Calculated properties

zinc-blende GaAs [F-43m], Ti on Ga's site, charge 0, spin 1/2, about D2d symmetry, nucleus: As with 4 Ga at 2.45 to 2.46 Å, 6.18 Å from the atom with the most spin, mean of 4 alike; PBEsol on HSE06 geometries (remark: a mean over unlike nuclei or directions; another electronic state than HSE06's; the isotropic part lacks core polarization; in a test radical the isotropic part was over 25% off the all-electron value); isotropic part of the ⁷⁵As hyperfine interaction: 4.35 MHz; ⁷⁵As anisotropic hyperfine constant b (A∥ = a + 2b): -0.25 MHz